- Y2CI [P63/mmc]: r²SCAN shear modulus of elasticity 51 GPa, elastic modulus 124 GPa
- BeSiO$_{3}$ [Ibam]: r²SCAN computed electronic band gap 5.9 eV